Calculated properties

When Bi2Re3O12 (Aea2) is calculated with DFT-r2SCAN, the MCIA with cubic LaAlO3(001) (2% mismatch tolerance) is 29 Å² and the epitaxial strain on cubic LaAlO3(001) (best simple lattice match) is 0.8 %.